First-principles data

PBE+D3(BJ) predicts that a neutral vacant Nb site (VNb) (site 2 of 2) in orthorhombic Nb<sub>2</sub>WMoSe<sub>8</sub> (No. 25) (24 atoms per supercell) has an average DOS within approximately ±0.4 eV of the Fermi level of 0.596 states/eV per atom. r²SCAN gives a 2D form of SnSiSSe<sub>3</sub> a calculated bandgap of 0.45 eV. PBEsol gives the (010) facet of monoclinic BiSb<sub>3</sub>Te<sub>6</sub> (No. 8) (8.5 Å thick) an average nearest-neighbour interatomic distance of 2.837 Å, a z<sub>max</sub> − z<sub>min</sub> of the slab's atomic positions of 7.435 Å and a shortest interatomic contact of 2.788 Å. PBE predicts that the (110) surface of L10 FePt (P4/mmm) (11.4 Å film) (remark: doubtful) has a spin polarization around the Fermi energy of -62.05 %.